First-principles data

Q: What does MACE-MPA-0+D3(BJ) (machine-learned potential) give for Sb2SSeTe (space group P2_1/m, monoclinic) (+3% isotropic strain within the (010) plane)?
A: The energy relative to the unstrained cell is 8.024 meV/atom and the mean in-plane stress, positive in tension is 1.382 GPa.